Calculated properties

compound	symmetry	case	functional	remark	result
Ta2Ru3Si2	R3m	Ni substituting for Ru (site 1 of 3), 1 in 12	r²SCAN	doubtful: the moment doesn't fit the electron count, so bands are partly filled on this k-mesh	net spin moment of the cell 1.783 μB; largest spin moment on one atom 0.488 μB
Y3Au7Ga4	P-1	Si atom occupying a Ga lattice site (Si_Ga) (5-fold site), 1 out of 8	HSE06	-	density of states within about 0.4 eV of the Fermi level 0.381 states/eV per atom
Au8AgZn6	R-3	-	HSE12s	-	density of states within about 0.4 eV of the Fermi level 0.240 states/eV per atom
Ti3MoSi4	Cmc2_1	neutral Ti-on-Mo antisite (Ti_Mo), 32-atom host supercell	MS-PBEl	-	density of states within about 0.4 eV of the Fermi level 0.515 states/eV per atom
Sr3As2	Immm	(100) surface, film 9.1 angstroms in thickness	GAM	-	work function 2.97 eV
Sc4InGeC2	P-6m2	neutral Ge-site vacancy (V_Ge), 32-atom host supercell	optB88-vdW	-	density of states within about 0.4 eV of the Fermi level 0.485 states/eV per atom
Cu2MnSiS4	I-42m	(100) surface, 5.3 Å film	HSE06	-	electron affinity 3.22 eV
MgCd2Zn3S6	P31m	(10-10) surface, 17.6 Å film	r²SCAN	-	ionization potential 6.37 eV